Simulation summary

B2GP-PLYP-D3(BJ)//ωB97X-D3(BJ) predicts that the gas-phase dissociative ionization e⁻ + AcOnBu → CH3C(O)OCH2 + nPr⁺ (rearranged) + 2 e⁻ (parent molecule: butyl acetate) (remark: this method's mean absolute error is over its lab check's limit; a structure keeps a stray imaginary mode) has a thermochemical threshold energy at 0 K of 10.85 eV.

B2GP-PLYP-D3(BJ)//ωB97X-D3(BJ) predicts that the gas-phase dissociative ionization e⁻ + ZrF2(NMe2)2 → ZrF(NMe2)2 + F⁺ + 2 e⁻ (remark: not checked against measurements) has a thermochemical threshold energy at 0 K of 24.08 eV.

PBE0-D3(BJ)//ωB97X-D3(BJ) predicts that the gas-phase dissociative electron attachment e⁻ + SiMe3(NHtBu) → SiMe3 + NHtBu⁻ (remark: not checked against measurements) has a thermochemical threshold energy at 0 K of 3.54 eV.

CCSD(T)//ωB97X-D3(BJ) predicts that the gas-phase dissociative ionization e⁻ + V(OMe) → V + OCH3⁺ (rearranged) + 2 e⁻ (remark: not checked against measurements; a ground state's spin is unsure) has a thermochemical threshold energy at 0 K of 11.02 eV.